SnAlAgS<sub>4</sub> (space group P4<sub>3</sub>22, #95) | r2SCAN meta-GGA | compression modulus 79 GPa
Os3Ge7 (space group Im-3m) | r2SCAN meta-GGA | compression modulus 162 GPa